Calculated properties

Crystal & Symmetry & Functional & Crystallographic density Dx [g cm⁻³] & Decomposition energy ΔEd (compound minus competing phases) [meV atom⁻¹] & Cohesion energy [eV atom⁻¹] & DOS at EF [per eV per atom] \\
\hline
La₂Pd₁₂Si₇ & P3̄ & r²SCAN & 8.57 & 0 & 5.08 & 0.33 \\